We ran r²SCAN+rVV10 on Li3PaSn2Te6 (C2/m) and found that its E_hull is 15 meV per atom, its E_coh per atom is 3.61 eV/atom, its crystal density is 5.97 g/cc and its formation energy with SOC is -0.809 eV/atom. When Pd6AuSb2 (C2/m) is calculated with r²SCAN, the mean atomic volume is 16.7 Å³/atom. When Tl2NiIrO6 (C2/m) is calculated with HSE06, the theoretical smallest direct gap is 0.46 eV. When HoPd3S4 (Pm-3n) is calculated with r²SCAN, the nearest-neighbour Pd–S distance is 2.35 Å and the nearest-neighbour Ho–S distance is 2.88 Å.